Calculated properties

- gas-phase unimolecular decomposition of the GeCl$_2$(C$_2$H$_4$) cation to GeCl(C$_2$H$_4$) + Cl⁺: ωB97M-V//ωB97X-D3(BJ) (remark: not checked against measurements) E$_{diss}$ at 0 K 7.74 eV